Computed values

* a single Ta adatom at a close-packed step of Rh(100): r²SCAN+rVV10 (remark: this method missed its lab check on metal adatoms; the program warned about an electronic state; the slab's magnetism may be an artefact) ΔE_ads at the bottom of the step, from the free atom (negative for exothermic adsorption) -9.497 eV
* Ir adatom at a close-packed Ni(100) step: RPBE (remark: the same calculation in r2SCAN+rVV10 missed its lab check on metal adatoms; the adatom is metastable, as it's lower once it enters or rearranges the surface) ΔE_ads at the bottom of the step, from the free atom (negative for exothermic adsorption) -5.653 eV
* isolated Ir adatom at the A step of stepped Pt(111) (square microfacet): PBEsol (remark: the same calculation in r2SCAN+rVV10 missed its lab check on metal adatoms; functionals disagree on its spin) ΔE_ads at the bottom of the step, from the free atom (negative for exothermic adsorption) -6.963 eV
* isolated Bi adatom at the A step of stepped Ti(0001) (square microfacet): r²SCAN+rVV10 (remark: this method missed its lab check on metal adatoms) ΔE_ads at the bottom of the step, from the free atom (negative for exothermic adsorption) -4.775 eV
* Pd adatom at a close-packed Cu(100) step: RPBE (remark: the same calculation in r2SCAN+rVV10 missed its lab check on metal adatoms) ΔE_ads at the bottom of the step, from the free atom (negative for exothermic adsorption) -3.207 eV
* Nb adatom at a close-packed Ir(100) step: r²SCAN+rVV10 (remark: this method missed its lab check on metal adatoms) ΔE_ads at the bottom of the step, from the free atom (negative for exothermic adsorption) -8.676 eV
* isolated Ag adatom at the B-type step (triangular microfacet) on Mg(0001): RPBE (remark: the same calculation in r2SCAN+rVV10 missed its lab check on metal adatoms; the adatom is metastable, as it's lower once it enters or rearranges the surface) ΔE_ads at the bottom of the step, from the free atom (negative for exothermic adsorption) -2.279 eV
* isolated Mo adatom at the B-type step (triangular microfacet) on Co(0001): r²SCAN+rVV10 (remark: this method missed its lab check on metal adatoms) ΔE_ads at the bottom of the step, from the free atom (negative for exothermic adsorption) -4.108 eV